Simulation summary

According to PBEsol, ScPdAl5 [P4/mmm] has a phonon-limited resistivity along the most conductive direction at 300 K of 9.33 uOhm cm, a ratio of the largest to the smallest principal resistivity of 2.16, a ρph(77 K) from Ziman's resistivity formula of 1.25 uOhm cm, a temperature coefficient of resistivity (TCR) due to electron-phonon scattering at 300 K of 0.39 % per K, an electron mean free time in the Drude model at 300 K of 16.4 fs and a ħω_p (PBEsol) of 5.13 eV.

According to PBEsol, AlBe2CuB2 [P-4m2, tetragonal] has a phonon-limited resistivity along the most conductive direction at 300 K of 7.09 uOhm cm, a ratio of the largest to the smallest principal resistivity of 1.40, a ρph(77 K) from Ziman's resistivity formula of 0.46 uOhm cm, a temperature coefficient of resistivity (TCR) due to electron-phonon scattering at 300 K of 0.495 % per K, an electron mean free time in the Drude model at 300 K of 13.2 fs and a ħω_p (PBEsol) of 6.89 eV.

At the PBEsol level, NbZrB4 [P6/mmm, hexagonal] shows a phonon-limited resistivity along the most conductive direction at 300 K of 5.47 uOhm cm, a ratio of the largest to the smallest principal resistivity of 1.26 and a line resistivity at 8 nm linewidth and 300 K (square cross-section) of 15.8 uOhm cm.

At the PBEsol level, AlB2-type NbB2 [P6/mmm] shows a phonon-limited resistivity along the most conductive direction at 300 K of 8.37 uOhm cm, a ratio of the largest to the smallest principal resistivity of 1.03 and a line resistivity at 8 nm linewidth and 300 K (square cross-section) of 15.7 uOhm cm.

At the r2SCAN level, hP6-tungsten diboride shows a phonon-limited resistivity along the most conductive direction at 300 K of 6.30 uOhm cm, a ratio of the largest to the smallest principal resistivity of 2.51, a Ziman resistivity ρe-ph at T = 77 K (r²SCAN) of 0.99 uOhm cm, a r2SCAN relative temperature coefficient of the electron-phonon resistivity, d(ln ρ)/dT, at 300 K of 0.47 % per K, a Drude relaxation time at 300 K (r2SCAN) of 37.7 fs and a plasma energy ħω_p (r2SCAN) of 3.51 eV.

At the PBEsol level, NaRuP [P4/nmm] shows a phonon-limited resistivity along the most conductive direction at 300 K of 11.69 uOhm cm, a ratio of the largest to the smallest principal resistivity of 13.35, a ρph(77 K) from Ziman's resistivity formula of 2.10 uOhm cm, a temperature coefficient of resistivity (TCR) due to electron-phonon scattering at 300 K of 0.39 % per K, an electron mean free time in the Drude model at 300 K of 30.9 fs and a ħω_p (PBEsol) of 3.06 eV.

According to r2SCAN, Mg2Cu2GeSi [P4/nmm] has a phonon-limited resistivity along the most conductive direction at 300 K of 6.96 uOhm cm, a ratio of the largest to the smallest principal resistivity of 1.95, a Ziman resistivity ρe-ph at T = 77 K (r²SCAN) of 1.12 uOhm cm, a r2SCAN relative temperature coefficient of the electron-phonon resistivity, d(ln ρ)/dT, at 300 K of 0.376 % per K, a Drude relaxation time at 300 K (r2SCAN) of 16.2 fs and a plasma energy ħω_p (r2SCAN) of 6.03 eV.

At the PBEsol level, WSc3C4 [I4/mmm, tetragonal] shows a phonon-limited resistivity along the most conductive direction at 300 K of 17.38 uOhm cm, a ratio of the largest to the smallest principal resistivity of 1.19 and a line resistivity at 8 nm linewidth and 300 K (square cross-section) of 30.7 uOhm cm.

At the PBEsol level, Zn2AuRh [P4/mmm, tetragonal] shows a phonon-limited resistivity along the most conductive direction at 300 K of 8.18 uOhm cm, a ratio of the largest to the smallest principal resistivity of 1.25, a ρph(77 K) from Ziman's resistivity formula of 1.74 uOhm cm, a temperature coefficient of resistivity (TCR) due to electron-phonon scattering at 300 K of 0.35 % per K, an electron mean free time in the Drude model at 300 K of 17.2 fs and a ħω_p (PBEsol) of 5.70 eV.

According to PBEsol, TiSiAs [P4/nmm] has a phonon-limited resistivity along the most conductive direction at 300 K of 14.47 uOhm cm, a ratio of the largest to the smallest principal resistivity of 4.38, a ρph(77 K) from Ziman's resistivity formula of 2.15 uOhm cm, a temperature coefficient of resistivity (TCR) due to electron-phonon scattering at 300 K of 0.39 % per K, an electron mean free time in the Drude model at 300 K of 11.9 fs and a ħω_p (PBEsol) of 4.59 eV.

According to r2SCAN, D019 Ti3Ga [P63/mmc] has a phonon-limited resistivity along the most conductive direction at 300 K of 29.13 uOhm cm.

At the r2SCAN level, Cu2YbGe2 [I4/mmm, tetragonal] shows a phonon-limited resistivity along the most conductive direction at 300 K of 7.85 uOhm cm, a ratio of the largest to the smallest principal resistivity of 1.47, a Ziman resistivity ρe-ph at T = 77 K (r²SCAN) of 1.78 uOhm cm, a r2SCAN relative temperature coefficient of the electron-phonon resistivity, d(ln ρ)/dT, at 300 K of 0.356 % per K, a Drude relaxation time at 300 K (r2SCAN) of 20.3 fs and a plasma energy ħω_p (r2SCAN) of 4.91 eV.

At the PBEsol level, rock-salt ThC [Fm-3m] shows a phonon-limited resistivity along the most conductive direction at 300 K of 34.20 uOhm cm, a ratio of the largest to the smallest principal resistivity of 1.00, a ρph(77 K) from Ziman's resistivity formula of 2.75 uOhm cm, a temperature coefficient of resistivity (TCR) due to electron-phonon scattering at 300 K of 0.41 % per K, an electron mean free time in the Drude model at 300 K of 8.2 fs and a ħω_p (PBEsol) of 4.17 eV.

According to PBEsol, Hg3Yb [P63/mmc, hexagonal] has a phonon-limited resistivity along the most conductive direction at 300 K of 17.08 uOhm cm, a ratio of the largest to the smallest principal resistivity of 1.04, a ρph(77 K) from Ziman's resistivity formula of 4.08 uOhm cm, a temperature coefficient of resistivity (TCR) due to electron-phonon scattering at 300 K of 0.34 % per K, an electron mean free time in the Drude model at 300 K of 10.3 fs and a ħω_p (PBEsol) of 5.24 eV.

At the PBEsol level, Cu2YSi2 [I4/mmm, tetragonal] shows a phonon-limited resistivity along the most conductive direction at 300 K of 8.67 uOhm cm, a ratio of the largest to the smallest principal resistivity of 1.10 and a line resistivity at 8 nm linewidth and 300 K (square cross-section) of 25.7 uOhm cm.

At the r2SCAN level, Al2Y2I [P63/mmc, hexagonal] shows a phonon-limited resistivity along the most conductive direction at 300 K of 19.41 uOhm cm, a ratio of the largest to the smallest principal resistivity of 12.71, a Ziman resistivity ρe-ph at T = 77 K (r²SCAN) of 4.74 uOhm cm, a r2SCAN relative temperature coefficient of the electron-phonon resistivity, d(ln ρ)/dT, at 300 K of 0.36 % per K, a Drude relaxation time at 300 K (r2SCAN) of 17.4 fs and a plasma energy ħω_p (r2SCAN) of 3.17 eV.